First-principles data

Crystal & Space group & System & Theory & Remark & E$_{form}$ [eV atom⁻¹] \\
\hline
CuLa$_3$O$_6$ & #10 & - & MACE-MPA-0+D3(BJ) (machine-learned potential) & - & -3.0 \\
AsPS$_8$Sc$_2$ & #1 & - & PET-OMAD-S+D3(BJ) (machine-learned potential) & - & -1.0 \\
Au$_2$GaLaSi & #129 & - & hybrid DFT (HSE06) & doubtful: it includes the strain energy of another functional's geometry & -0.8 \\
Pt10NiPd & Cm & - & hybrid DFT (HSE06) & doubtful & -0.1 \\
Cs4RbCuSb2 & R-3m & - & hybrid DFT (HSE06) & - & -0.4 \\
CaPb$_4$Se$_3$Te$_2$ & #8 & - & DFT (r2SCAN) & - & -0.9 \\
CdNaRbTe$_2$ & #66 & - & vdW-DF-cx & - & -0.9 \\
ordered Ba$_{0.2}$Ca$_{0.8}$Te & #12 & - & PBEsol+D3 & doubtful: it includes the strain energy of another functional's geometry & -1.7 \\
Au$_4$O$_4$Si & #86 & - & SevenNet-l3i5+D3(BJ) (machine-learned potential) & doubtful: it relaxed to a cell whose proportions differ from the given one's by over 8% & -0.7 \\
Fe$_2$Ga$_3$Ir$_4$Pd$_2$Ti$_4$Zn & #42 & - & DFT-PBEsol & - & -0.7 \\
MoTe$_8$Ti$_2$Zr & #10 & - & r2SCAN+rVV10 & not the ground state & -0.7 \\
SrHfPt & P4/nmm & - & hybrid DFT (HSE06) & doubtful: it includes the strain energy of another functional's geometry & -0.8 \\
F$_2$GeIK & #11 & - & DFT (LDA) & doubtful: it includes the strain energy of another functional's geometry & -2.1 \\
Ti5WMn4 & P4/mmm & - & MACE-MPA-0 (machine-learned potential) & - & -0.2 \\
Ti7VC4 & R3m & - & DFT (LDA) & doubtful: it includes the strain energy of another functional's geometry & -0.7 \\
NNi$_8$ & #225 & - & optPBE-vdW & doubtful: it includes the strain energy of another functional's geometry & 0.1 \\
AgCu$_3$Ni & #160 & - & DFT (r2SCAN) & - & 0.1 \\
B$_3$Si & #74 & - & DFT-PBEsol & - & 0.0 \\
Fe$_9$S$_4$Se$_4$ & #139 & - & SOGGA & doubtful: it includes the strain energy of another functional's geometry & -0.3 \\
Ba$_3$Ge$_2$Zn$_4$ & #12 & - & PET-MAD-S 1.6 (machine-learned potential) & - & -0.5 \\
Ga$_2$InSeTe$_2$ & #8 & - & PET-OMat-S+D3(BJ) (machine-learned potential) & - & -0.4 \\
ordered GeSe$_{0.5}$Te$_{0.5}$ & #26 & sheet, 1 ML & DFT (LDA) & doubtful: it includes the strain energy of another functional's geometry & 0.0 \\
AuClRb$_2$ & #166 & - & mBEEF & doubtful: it includes the strain energy of another functional's geometry & -1.3 \\
TaRh2 & Cmcm & - & vdW-DF2 & doubtful: it includes the strain energy of another functional's geometry & -0.4 \\